Calculations on COOH adsorbed on the Ru(10$\bar{1}$5) surface with 1.8 preadsorbed EtCp ligands per nm² (1.69 nm² cell) with rev-vdW-DF2 yield a shortest O–Ru bond length between adsorbate and surface of 2.13 Å, a shortest C–Ru bond length between adsorbate and surface of 2.03 Å, a r$_{max}$(O–C), adsorbate-internal bonds of 1.35 Å and a d(O–H) in the adsorbate of 0.98 Å.